| Formula | Case | Theory | Remark | Bader charge of the reacting Si atom at the transition state [e] | Bader charge of the reacting O atom at the transition state [e] | Bader charge of the reacting Cl atom at the transition state [e] | Bader charge of the reacting H atom at the transition state [e] |
|---|---|---|---|---|---|---|---|
| siloxane-terminated α-quartz SiO2(0001), bare | etch step (*O)2SiF2 + HCl(g) → (*O)SiClF2 + *OH (HCl breaking the Si-O back bond; once the site has reacted with 2 HF), in-plane cell area of 1.44 nm² | r²SCAN+rVV10 | charges from the smooth valence density | 3.23 | -1.55 | -0.60 | 0.57 |